Simulation summary

KTeOF3 (P42/n) by r2SCAN meta-GGA -> mean on site force constant (K) 41 N/m, mean on site force constant (Te) 449 N/m, mean on site force constant (O) 240 N/m, mean on site force constant (F) 89 N/m
Ca₂SnSe₃ (P3̄m1) by r2SCAN+rVV10 -> mean on site force constant (Ca) 77 N/m, mean on site force constant (Sn) 50 N/m, mean on site force constant (Se) 73 N/m
Sc₂Al (P6₃/mmc) by r2SCAN meta-GGA -> mean on site force constant (Sc) 89 N/m, mean on site force constant (Al) 91 N/m
Li2O2 (C2/m) by r2SCAN meta-GGA -> mean on site force constant (Li) 84 N/m, mean on site force constant (O) 196 N/m